According to LAK on r2SCAN geometries, an O atom (neighbours Ga at 1.82 Å (which has 4 O), Ga at 1.84 Å (4 O), Zn at 1.97 Å (3 O); 2.66 Å from the defect) at an O vacancy (charge 0; the missing O was bonded to 2 Ga and 2 Zn; nearest metals Ga at 1.2 Å, Zn at 1.8 Å, Zn at 1.9 Å, Ga at 2.6 Å and Ga at 2.9 Å) in amorphous InGaZnO4 of low density (5.53 g/cm³) (remark: such values missed their lab check; a learned potential made the glass) has a quadrupole coupling C_Q of ¹⁷O of 4.16 MHz and a field-gradient asymmetry η of 0.58.

According to HSE06 on r2SCAN geometries, an O atom (bonded to 3 In and 1 Zn; 3.80 Å from the defect) at interstitial H (charge -1; as a hydroxyl; nearest metals Zn at 2.5 Å, In at 2.5 Å, In at 2.5 Å, In at 2.7 Å and Zn at 2.9 Å) in amorphous oxide with a metal composition of In:Ga:Zn = 4:2:3 (remark: such values missed their lab check; a learned potential made the glass; it may ionize in a larger cell; metals trap two of the electrons, and in HSE06 such forms are almost never as stable as charge +1) has a quadrupole coupling C_Q of ¹⁷O of 2.91 MHz.

At the HSE06 on r2SCAN geometries level, an O atom (bonded to 2 In and 1 Ga; 3.96 Å from the defect) at an O vacancy (charge +2; the missing O was bonded to 2 In and 1 Ga; nearest metals Ga at 2.1 Å, In at 2.4 Å, In at 2.7 Å, Ga at 3.0 Å and Ga at 3.4 Å) in amorphous In-Ga oxide (In:Ga = 1:2) (remark: such values missed their lab check; a learned potential made the glass) shows a quadrupole coupling C_Q of ¹⁷O of 3.88 MHz.

At the r2SCAN level, an O atom (bonded to 4 In; 2.54 Å from the defect) at interstitial H (charge -1; as H on metal; nearest metals In at 1.9 Å, In at 1.9 Å, In at 2.7 Å, In at 2.7 Å and In at 3.4 Å) in amorphous In2O3 (remark: such values missed their lab check; a learned potential made the glass; usually not the lowest form at this charge; includes a lasting rearrangement of the glass) shows a quadrupole coupling C_Q of ¹⁷O of -2.30 MHz and a field-gradient asymmetry η of 0.41.

At the r2SCAN level, an O atom (bonded to 2 In and 1 Zn; 3.41 Å from the defect) at interstitial H (charge -1; as a hydroxyl; nearest metals Zn at 2.3 Å, Zn at 2.4 Å, In at 2.7 Å, In at 2.7 Å and In at 3.1 Å) in amorphous oxide with a metal composition of In:Ga:Zn = 5:1:6 (remark: such values missed their lab check; a learned potential made the glass; metals trap two of the electrons, and in HSE06 such forms are almost never as stable as charge +1; includes a lasting rearrangement of the glass) shows a quadrupole coupling C_Q of ¹⁷O of 3.04 MHz and a field-gradient asymmetry η of 0.60.

At the HSE06 on r2SCAN geometries level, an O atom (bonded to 4 Zn; 2.76 Å from the defect) at an O vacancy holding two H (charge 0; as two H on metals; the missing O was bonded to 1 In and 3 Zn; nearest metals Zn at 1.9 Å, Zn at 2.1 Å, Zn at 2.2 Å, In at 2.3 Å and Zn at 3.0 Å) in amorphous In-Zn oxide (In:Zn = 1:3) (remark: such values missed their lab check; a learned potential made the glass) shows a quadrupole coupling C_Q of ¹⁷O of -1.88 MHz.

According to HSE06 on r2SCAN geometries, an O atom (bonded to 3 Ga; 3.98 Å from the defect) at an O vacancy holding two H (charge +2; as one H on metal and a hydroxyl; the missing O was bonded to 2 Ga and 2 Zn; nearest metals Ga at 1.8 Å, Zn at 2.2 Å, Ga at 2.3 Å, Zn at 2.5 Å and Ga at 3.2 Å) in amorphous Ga-Zn mixed oxide with a molar Ga-to-Zn ratio of 5:1 (remark: such values missed their lab check; a learned potential made the glass) has a quadrupole coupling C_Q of ¹⁷O of 4.55 MHz.

At the LAK on r2SCAN geometries level, an O atom (bonded to 3 In and 1 Zn; 2.59 Å from the defect) at an O vacancy holding two H (charge +2; as one H on metal and a hydroxyl; the missing O was bonded to 2 In and 1 Zn; nearest metals Zn at 1.9 Å, In at 2.0 Å, In at 2.3 Å, In at 3.2 Å and In at 3.4 Å) in amorphous In-Zn mixed oxide with a molar In-to-Zn ratio of 1:1 (remark: such values missed their lab check; a learned potential made the glass) shows a quadrupole coupling C_Q of ¹⁷O of -2.23 MHz.

At the r2SCAN level, an O atom (of a hydroxyl; neighbours In at 2.20 Å (which has 5 O), In at 2.21 Å (6 O), In at 2.38 Å (6 O); H at 1.009 Å; 1.01 Å from the defect) at interstitial H (charge +1; as a hydroxyl; nearest metals In at 2.6 Å, In at 2.6 Å, In at 2.8 Å, In at 2.9 Å and In at 3.1 Å) in amorphous In-Ga-Zn oxide (In:Ga:Zn = 3:1:1) (remark: such values missed their lab check; a learned potential made the glass) shows a quadrupole coupling C_Q of ¹⁷O of -3.62 MHz and a field-gradient asymmetry η of 0.50.

According to LAK on r2SCAN geometries, an O atom (bonded to 4 In; 3.07 Å from the defect) at an O vacancy (charge +2; the missing O was bonded to 2 In and 1 Zn; nearest metals In at 1.9 Å, Zn at 2.0 Å, In at 2.2 Å, In at 3.0 Å and In at 3.2 Å) in amorphous In-Zn oxide (In:Zn = 5:1) (remark: such values missed their lab check; a learned potential made the glass; the structure isn't a minimum in HSE06) has a quadrupole coupling C_Q of ¹⁷O of 2.82 MHz.

At the LAK on r2SCAN geometries level, an O atom (bonded to 2 In, 1 Ga and 1 Zn; 3.32 Å from the defect) at an O vacancy (charge +2; the missing O was bonded to 1 In and 2 Ga; nearest metals Ga at 2.6 Å, In at 2.7 Å, Ga at 2.8 Å, Zn at 3.3 Å and Ga at 3.3 Å) in amorphous In-Ga-Zn oxide (In:Ga:Zn = 2:1:2) (remark: such values missed their lab check; a learned potential made the glass) shows a quadrupole coupling C_Q of ¹⁷O of 3.00 MHz.

At the LAK on r2SCAN geometries level, an O atom (bonded to 2 In and 1 Ga; 3.46 Å from the defect) at an O vacancy (charge 0; the missing O was bonded to 2 In and 1 Ga; nearest metals In at 1.7 Å, In at 2.3 Å, Ga at 2.4 Å, Ga at 3.1 Å and Zn at 3.5 Å) in amorphous In-Ga-Zn oxide (In:Ga:Zn = 3:1:2) (remark: such values missed their lab check; a learned potential made the glass; it may ionize in a larger cell) shows a quadrupole coupling C_Q of ¹⁷O of 5.93 MHz.

According to r2SCAN, an O atom (bonded to 4 In; 3.97 Å from the defect) at interstitial H (charge -1; as a hydroxyl; nearest metals In at 2.4 Å, In at 2.5 Å, In at 2.5 Å, In at 2.6 Å and In at 3.1 Å) in amorphous In-Ga-Zn oxide (In:Ga:Zn = 10:1:1) (remark: such values missed their lab check; a learned potential made the glass; it may ionize in a larger cell; metals trap two of the electrons, and in HSE06 such forms are almost never as stable as charge +1; includes a lasting rearrangement of the glass) has a quadrupole coupling C_Q of ¹⁷O of 3.71 MHz and a field-gradient asymmetry η of 0.11.

According to HSE06 on r2SCAN geometries, an O atom (bonded to 1 In, 2 Ga and 1 Zn; to 2 Ga and 1 Zn without the defect; 3.12 Å from the defect) at an O vacancy (charge +2; the missing O was bonded to 2 Ga and 1 Zn; nearest metals Zn at 1.6 Å, Ga at 2.4 Å, Ga at 2.7 Å, Zn at 3.5 Å and Ga at 3.5 Å) in amorphous oxide with a metal composition of In:Ga:Zn = 2:3:1 (remark: such values missed their lab check; a learned potential made the glass) has a quadrupole coupling C_Q of ¹⁷O of 3.32 MHz.

At the r2SCAN level, an O atom (bonded to 3 Ga; 3.13 Å from the defect) at an O vacancy (charge 0; the missing O was bonded to 1 Ga and 3 Zn; nearest metals Zn at 1.5 Å, Ga at 1.5 Å, Zn at 2.0 Å, Zn at 2.3 Å and Zn at 3.4 Å) in amorphous oxide with a metal composition of In:Ga:Zn = 1:3:6 (remark: such values missed their lab check; a learned potential made the glass) shows a quadrupole coupling C_Q of ¹⁷O of 5.33 MHz and a field-gradient asymmetry η of 0.59.

At the HSE06 on r2SCAN geometries level, an O atom (bonded to 2 In, 1 Ga and 1 Zn; 2.97 Å from the defect) at interstitial H (charge +1; as a hydroxyl; nearest metals Zn at 2.5 Å, In at 2.7 Å, In at 2.7 Å, In at 2.7 Å and Zn at 2.9 Å) in amorphous oxide with a metal composition of In:Ga:Zn = 2:1:3 (remark: such values missed their lab check; a learned potential made the glass; includes a lasting rearrangement of the glass) shows a quadrupole coupling C_Q of ¹⁷O of 2.50 MHz.

According to HSE06 on r2SCAN geometries, an O atom (bonded to 2 Ga and 1 Zn; 2.42 Å from the defect) at an O vacancy holding two H (charge 0; as two H on metals; the missing O was bonded to 1 Ga and 3 Zn; nearest metals Zn at 1.6 Å, Ga at 1.9 Å, Zn at 1.9 Å, Zn at 3.0 Å and Zn at 3.2 Å) in amorphous Ga-Zn oxide (Ga:Zn = 1:2) (remark: such values missed their lab check; a learned potential made the glass) has a quadrupole coupling C_Q of ¹⁷O of -4.77 MHz.

According to LAK on r2SCAN geometries, an O atom (bonded to 2 Ga and 1 Zn; 2.72 Å from the defect) at interstitial H (charge -1; as a hydroxyl; nearest metals Zn at 2.4 Å, Zn at 2.5 Å, Ga at 2.5 Å, Ga at 2.8 Å and In at 3.2 Å) in amorphous oxide with a metal composition of In:Ga:Zn = 1:1:4 (remark: such values missed their lab check; a learned potential made the glass; it may ionize in a larger cell; metals trap two of the electrons, and in HSE06 such forms are almost never as stable as charge +1; includes a lasting rearrangement of the glass) has a quadrupole coupling C_Q of ¹⁷O of 5.29 MHz.

At the r2SCAN level, an O atom (bonded to 3 Ga; 2.69 Å from the defect) at an O vacancy (charge 0; the missing O was bonded to 3 Ga; nearest metals Ga at 1.4 Å, Ga at 1.7 Å, Ga at 2.1 Å, Ga at 3.5 Å and Ga at 3.5 Å) in amorphous oxide with a metal composition of In:Ga:Zn = 1:3:2 (remark: such values missed their lab check; a learned potential made the glass) shows a quadrupole coupling C_Q of ¹⁷O of 4.76 MHz and a field-gradient asymmetry η of 0.40.

At the HSE06 on r2SCAN geometries level, an O atom (bonded to 3 In and 1 Zn at 1.98 to 2.12 Å) in amorphous In-Zn oxide (In:Zn = 2:1) (defect-free, quenched sample 1) (remark: such values missed their lab check; a learned potential made the glass) shows a quadrupole coupling C_Q of ¹⁷O of -1.59 MHz.

At the HSE06 on r2SCAN geometries level, an O atom (bonded to 2 Ga and 2 Zn; 3.35 Å from the defect) at an O vacancy holding one H (charge -1; as H on metal; the missing O was bonded to 3 Ga; nearest metals In at 1.6 Å, Zn at 1.7 Å, In at 2.6 Å, Ga at 2.7 Å and Zn at 3.9 Å) in amorphous oxide with a metal composition of In:Ga:Zn = 1:2:1 (remark: such values missed their lab check; a learned potential made the glass; metals trap two of the electrons, and in HSE06 such forms are almost never as stable as charge +1; the sign means little, as η is near 1) shows a quadrupole coupling C_Q of ¹⁷O of -4.22 MHz.

At the LAK on r2SCAN geometries level, an O atom (bonded to 2 In and 1 Ga; 3.37 Å from the defect) at an O vacancy holding one H (charge -1; as H on metal; the missing O was bonded to 1 In and 2 Ga; nearest metals Ga at 1.7 Å, Ga at 1.9 Å, In at 2.0 Å, In at 3.2 Å and Ga at 3.2 Å) in amorphous In-Ga mixed oxide with a molar In-to-Ga ratio of 3:1 (remark: such values missed their lab check; a learned potential made the glass; it may ionize in a larger cell; metals trap two of the electrons, and in HSE06 such forms are almost never as stable as charge +1) shows a quadrupole coupling C_Q of ¹⁷O of 3.47 MHz.

At the r2SCAN level, an O atom (of a hydroxyl; neighbours Zn at 2.06 Å (which has 4 O), Zn at 2.07 Å (4 O), Zn at 2.09 Å (4 O); H at 0.970 Å; 0.97 Å from the defect) at interstitial H (charge +1; as a hydroxyl; nearest metals Zn at 2.4 Å, Zn at 2.5 Å, Zn at 2.5 Å, Zn at 2.6 Å and Zn at 2.7 Å) in amorphous In-Zn mixed oxide with a molar In-to-Zn ratio of 1:5 (remark: such values missed their lab check; a learned potential made the glass; includes a lasting rearrangement of the glass) shows a quadrupole coupling C_Q of ¹⁷O of -6.28 MHz and a field-gradient asymmetry η of 0.44.